LAK + Boltzmann transport with a constant mean free path gives intermetallic CaIrIn4 (space group Pmma, No. 51) (crystal structure from r²SCAN, cell edges b, c, a in order of increasing length) (remark: not checked against measurements) a transverse Lorentz-force magnetoresistance Δρ/ρ (mean over three axes, B × MFP = 100 T nm) of 1.3 %, a transverse Lorentz-force magnetoresistance Δρ/ρ (mean over three axes, B × MFP = 1000 T nm) of 41 %, a longitudinal orbital MR (three-axis average, field × mean free path = 100 T nm) of 0.42 % and a longitudinal orbital MR (three-axis average, field × mean free path = 1000 T nm) of 8.1 %.

r2SCAN + Boltzmann transport with a constant mean free path predicts that Mg2Ir5BeB2 (space group P4/mbm) (r2SCAN structure) (remark: not checked against measurements) has a transverse Lorentz-force magnetoresistance Δρ/ρ (mean over three axes, B × MFP = 100 T nm) of 5.6 %, a transverse Lorentz-force magnetoresistance Δρ/ρ (mean over three axes, B × MFP = 1000 T nm) of 120 %, a longitudinal orbital MR (three-axis average, field × mean free path = 100 T nm) of 4.7 % and a longitudinal orbital MR (three-axis average, field × mean free path = 1000 T nm) of 72 %.

LAK + Boltzmann transport with a constant mean free path gives RbAu3Ga2 (space group Pnma) (r2SCAN structure, axes b < c < a) (remark: not checked against measurements) a transverse Lorentz-force magnetoresistance Δρ/ρ (mean over three axes, B × MFP = 100 T nm) of 3.1 %, a transverse Lorentz-force magnetoresistance Δρ/ρ (mean over three axes, B × MFP = 1000 T nm) of 67 %, a longitudinal orbital MR (three-axis average, field × mean free path = 100 T nm) of 1.9 % and a longitudinal orbital MR (three-axis average, field × mean free path = 1000 T nm) of 27 %.

PBEsol + Boltzmann transport with a constant mean free path predicts that intermetallic YMgZn (space group P-62m, No. 189) (after r2SCAN structural relaxation) (remark: not checked against measurements) has a transverse Lorentz-force magnetoresistance Δρ/ρ (mean over three axes, B × MFP = 100 T nm) of 2.7 %, a transverse Lorentz-force magnetoresistance Δρ/ρ (mean over three axes, B × MFP = 1000 T nm) of 57 %, a longitudinal orbital MR (three-axis average, field × mean free path = 100 T nm) of 1.4 % and a longitudinal orbital MR (three-axis average, field × mean free path = 1000 T nm) of 27 %.